Computed values

- an extra Mg atom in amorphous Al3O3N, charge +2, mean over cells: DD-PBE0 on r2SCAN geometries (remark: not checked against measurements; a learned potential made the glass; a lower path may be missing) barrier to migrate 10 Å from its lowest site 2.55 eV
- baddeleyite (zirconium dioxide), platinum-for-zirconium substitution: HSE06 (remark: spin-orbit coupling matters here, and is left out; less sure for a partly filled d or f shell; a charge may not be stable; the carriers may be the host's own; the host's gap may be too narrow) transition level above valence band (+2/+1) 0.05 eV, transition level below conduction band (+2/+1) 5.21 eV
- β-phase Si₃N₄(0001) covered by 6.0 OH and 6.0 NH per nm², reaction N-H* + Hf(NO3)4 → N-Hf(NO3)3* + HNO3, surface cell area 1.50 nm², p = 10 Pa: transition-state theory on optB88-vdW//r2SCAN+rVV10 (remark: r2SCAN+rVV10 missed its lab check on sticking probabilities; includes a surface proton's move; other bonds change too; the slab has a lower form; with estimated vibrations) log10 of the net rate per site in s⁻¹, ignoring competing reactions (150 °C) -12.8, log10 of the net rate per site in s⁻¹, ignoring competing reactions (250 °C) -8.1, log10 of the net rate per site in s⁻¹, ignoring competing reactions (350 °C) -5.9, log10 of the net rate per site in s⁻¹, ignoring competing reactions (450 °C) -5.4
- zinc blende GaN doped with 16.7% La on the cation sites, stress-free, Ga₄₀La₈N₄₈ SQS supercell, one configuration: r2SCAN+rVV10 effective coordination number of Ga 4.0, mean bond length of Ga 1.965 Å, effective coordination number of La 4.0, mean bond length of La 2.343 Å, effective coordination number of N 3.6, mean bond length of N 1.978 Å
- bare amorphous InGaZnO4, Cl atom (bonded to 2 Zn of the surface) of reacted MoO2Cl2 (split into ClMoO2 (on Ga and O) and Cl (on Zn)), coverage 0.86 per nm²: PBEsol ΔSCF on r2SCAN+rVV10 geometries (remark: its lab check passed, but had no case like this; one small patch, and a learned potential made the glass; other products may be lower) core-level Cl 2p3/2 binding energy (from the vacuum level of the adsorbate-free surface, calibrated to one measured line) 204.62 eV
- F-terminated Si₀.₅Ge₀.₅(100)-(2×1) surface with one F per dimer atom, etch step (*Ge)2SiF2 + HF(g) → (*Ge)SiF3 + *GeH (HF breaking the Si-Ge back bond; once the site has reacted with 1 F2), initial bond lengths at one Si site: Si–F 1.58 and 1.59 Å, Si–Ge 2.37 and 2.37 Å, cell area 1.22 nm²: r2SCAN+rVV10 (remark: not checked against measurements; one random arrangement of the alloy) adsorption energy before reaction (negative if bound) -0.54 eV, reaction energy (from the separated reactants to the product) -1.13 eV
- CH₃C(O)CC(CH₂)O(a) → CH₃C(O)CC(CH)O(a) + H(a) on the Ir(211) facet: rev-vdW-DF2 C-H distance in the transition state (breaking bond) 1.43 Å, magnitude of the transition state's imaginary frequency (rigid slab) 700 cm-1, net Bader charge on the adsorbate in the transition state -0.81 e, zero-point correction to the forward barrier -0.14 eV
- aqueous Ge–Si oxidation reaction between H₂O₂ and the GeH(SiH₃)F–SiH₃ molecular cluster model of SiGe, stepwise oxidative pathway, 1 M etchant, 3 added explicit waters: ωB97M-V/SMD//B3LYP-D4 (remark: this method missed its lab check; ωB97M-V's barriers for Ge and SiGe are far above those from measured etch rates) Gibbs energy barrier at 25 °C (largest rise from the reactants or any minimum reached first) 99.5 kJ/mol, log10 of the Eyring rate per bond in s⁻¹ (25 °C, 1 mol/L of etchant) -4.6, log10 of the second-order Eyring rate constant per bond in L mol⁻¹ s⁻¹ (25 °C, dilute limit) -4.6
- amorphous Ga-Zn oxide (Ga:Zn = 1:1), Ga atom (neighbours O at 1.77, 1.80 and 1.81 Å; nearest metal Zn at 2.93 Å; 2.48 Å from the defect) at an O vacancy (charge +2; the missing O was bonded to 1 Ga and 3 Zn; nearest metals Ga at 2.5 Å, Zn at 2.6 Å, Zn at 2.7 Å, Zn at 2.8 Å and Ga at 3.6 Å): HSE06 on r2SCAN geometries (remark: such values missed their lab check; a learned potential made the glass; includes a lasting rearrangement of the glass) quadrupole coupling C_Q of ⁷¹Ga 61.8 MHz, field-gradient asymmetry η 0.20
- Mo (molybdenum) [#229], uniaxial strain ⊥ (100), zero transverse strain: PBEsol (remark: past the first instability in r2SCAN) true tensile stress (at 12% tensile strain) 39.1 GPa, true tensile stress (at 15% tensile strain) 43.3 GPa, true tensile stress (at 18% tensile strain) 45.4 GPa, true tensile stress (at 21% tensile strain) 46.2 GPa, true tensile stress (at 24% tensile strain) 46.5 GPa, true tensile stress (at 27% tensile strain) 46.5 GPa
- Si(100)-(2×1), with one Cl on each dimer atom, etch step (*Ge)2SiCl2 + Cl(g) → (*Ge)SiCl3 + *Ge• (Cl• breaking the Si-Ge back bond, from the Si side; once the site has reacted with 1 Cl2; Ge in place of two of the site's Si neighbours), 1.18 nm² cell: RPBE//r2SCAN+rVV10 (remark: r2SCAN+rVV10 missed its lab check on barriers; includes the strain of a crowded layer; semilocal DFT tends to lower or remove radicals' barriers; the path was followed in a higher electronic state; the saddle may be that of another motion; without the halogen atom's spin-orbit coupling) transition-state energy (relative to the separated reactants) 0.04 eV
- stepped W(110) with a close-packed step and a single W adatom: PBEsol energy at the step's foot relative to the terrace -0.618 eV